Sn dissolved in ZrN (No. 225) (element-rich limits at μ_i = μ_i(pure element) or where a vacancy formation energy reaches zero, other compounds neglected) was studied in optB86b-vdW on r²SCAN geometries (remark: the same calculation in r2SCAN missed its lab check), where its equilibrium activation energy of diffusion by N vacancies, from its most stable site (Zr-rich) equals 3.62 eV and its equilibrium activation energy of diffusion by N vacancies, from its most stable site (N-rich) equals 12.08 eV.
SiHN(C(CH3)(NCH3))(CH3) adsorbed on Si-terminated IrSi(011) (axes b < a < c) was studied in r²SCAN+rVV10//rev-vdW-DF2 (remark: the same calculation in rev-vdW-DF2 missed its lab check), where its formation energy (against CH4(g), NH3(g), SiH4(g) and H2(g)) equals 1.26 eV.
Mo migration by the interstitial mechanism in Ti2AlC (P63/mmc) was studied in optB86b-vdW on r²SCAN geometries (remark: not checked against measurements), where its migration barrier (within the (001) plane) equals 0.76 eV and its solution energy at the highest saddle (against bulk Mo) equals 2.92 eV.
Within r²SCAN+rVV10, an m-Hf0.5Zr0.5O2 (111) slab in vacuum (P21/c, 5 cation layers) (layered Hf/Zr ordering, 2 adsorbed H2O per face, 49 Å² surface cell) (remark: not checked against measurements) is found to have a surface stress along the cell's 7.29 Å edge (positive if tensile) of 4.06 N/m, a surface stress perpendicular to the cell's 7.29 Å edge (positive if tensile) of 0.56 N/m and a magnitude of the shear surface stress along the cell's 7.29 Å edge of 0.80 N/m.
The reaction OH* + BuSH → SBu* + H2O (BuSH = butanethiol) on amorphous Ta2O5 with 4.7 OH per nm² (1.27 nm² cell) was studied in r²SCAN+rVV10 (remark: one patch of a glass that a learned potential made; the slab has a lower form), where its length of the new Ta-S bond in the product equals 2.34 Å.
Within rev-vdW-DF2, the sublimation 1/2 Zn2(C8H18NO)2(Et)2(s) → ZnC10H23NO(g) (C8H18NO has SMILES CC(CN(C)C)C(C)(C)[O-]) (molecular crystal, SG P21/c, 2 f.u./primitive cell) (remark: this method missed its lab check on differences between like compounds) is found to have a change in zero-point energy on sublimation of -3.3 kJ/mol.
layered hexagonal (held flat) Al0.75Sc0.25N with Y on 12.5% of the cation sites (stress-free, one quasi-random Al30Sc12Y6N48 cell) was studied in GGA-PBEsol (remark: not checked against measurements), where its energy relative to the wurtzite phase equals 76.8 meV per formula unit.
Within LAK, Pd2In3 (P-3m1) (remark: not checked against measurements) is found to have a ballistic conductance per area (across the (0001) plane) of 0.418 ×10¹⁵ S/m², a ballistic conductance per area (across the (10-10) plane) of 0.533 ×10¹⁵ S/m², a ballistic conductance per area (across the (11-20) plane) of 0.518 ×10¹⁵ S/m², a ballistic conductance per area (across the (10-11) plane) of 0.509 ×10¹⁵ S/m² and a ballistic conductance per area (mean over all planes) of 0.499 ×10¹⁵ S/m².
The initial uptake of tetrakis(ethylmethylamido)hafnium with no inhibitor on clean Pt(111) compared with amorphous SiO2 with an OH density of 4.1 nm⁻² (precursor partial pressure 10 Pa) was studied in transition-state theory on r²SCAN+rVV10 (no better than guessing on published processes) (remark: this method missed its lab check on sticking probabilities; first steps on ideal surfaces, not a film's selectivity; one patch of a glass that a learned potential made; the slab has a lower form; this approach missed its lab check on selectivity; uptake on Pt(111) may be too high; uptake on SiO2 may be too high), where its log10 of the uptake rate on Pt(111) over that on SiO2 (150 °C) equals 0.0, its log10 of the uptake rate on Pt(111) over that on SiO2 (250 °C) equals 0.0 and its log10 of the uptake rate on Pt(111) over that on SiO2 (350 °C) equals 0.0.
Within r²SCAN on r²SCAN+rVV10 geometries, one CO2 molecule in organosilicate glass (SiCOH) with one methyl group to three Si (modelled as Si30C10O55H30) (at one cell's bottleneck, centred 2.36 Å from the nearest atom of the undisturbed glass, closest contact O to H 2.35 Å) (remark: not checked against measurements; the glass is a bond-switching model; one of the path's saddles is unconfirmed, so the barrier may be too low) is found to have a barrier to permeation (highest point of the easiest path through the glass, relative to the free gas) of 0.73 eV and a barrier to diffusion (highest point of the easiest path through the glass, relative to the lowest site) of 0.89 eV.
Within ωB97M-V//ωB97X-D3(BJ), gaseous NiI⁻ (triplet, anion of: nickel monoiodide) (remark: the singlet is spin-contaminated, so the true gap is probably about twice this; a ground state's spin is unsure) is found to have an electronic energy of the singlet relative to the triplet of 0.17 eV.
a 4-atom Ag cluster on monolayer MoS2 (unreacted with the surface) was studied in rev-vdW-DF2 (remark: the same calculation in r2SCAN+rVV10 missed its lab check), where its energy of the heaped or upright form less the flat-lying form equals -0.13 eV.
atomic F adsorbed on fluorinated hexagonal La2O3(0001), with 15.0 F per nm² (coverage 0.83 per nm²) was studied in r²SCAN+rVV10 (remark: one of several forms of this termination; the surface is metastable, as it has a lower form; a bond of the surface opens), where its shortest bond from adsorbate F to surface La equals 2.41 Å.
Within RPBE//rev-vdW-DF2, MoOF3(ads) on Mo(110) (remark: the same calculation in rev-vdW-DF2 missed its lab check) is found to have an adsorption energy (negative if bound) of -2.89 eV and a formation energy (against Mo(s), HF(g), H2O(g) and H2(g)) of -3.14 eV.
the gas-phase dissociative electron attachment e⁻ + TeH(NMe2) → Te(NMe2) + H⁻ was studied in PBE0-D3(BJ)//ωB97X-D3(BJ) (remark: not checked against measurements), where its thermochemical threshold energy at 0 K equals 1.83 eV.
Within HSE06 on r²SCAN+rVV10 geometries, an m-HfO2 (100) slab in vacuum (P21/c, 6 cation layers) (after adsorption of 1 HCl per 27 Å² on each of the two surfaces) (remark: not checked against measurements) is found to have a surface energy (mean of both faces, relative to the crystal and free HCl at 0 K) of 0.71 J/m², an energy relative to the bulk monoclinic (P21/c) phase and free HCl at 0 K of 202.0 meV per cation and an energy change from the bare film (per HCl taken up, negative if favorable) of -1.881 eV.